Simulation summary

- α-cristobalite SiO2(101) with 4.9 single silanols per nm², band of the bend of OH bonded to Si (mixed with the Si-O stretch of OH bonded to Si; the lower in wavenumber of 2 such; 3 modes per cell) at the reacting site before the step O-H* + SiH3(NiPr2) → O-SiH3* + HNiPr2, 1.6 nm² cell: rev-vdW-DF2 (remark: such values missed their lab check in r2SCAN+rVV10) intensity-weighted centroid of the harmonic frequencies 899 cm⁻¹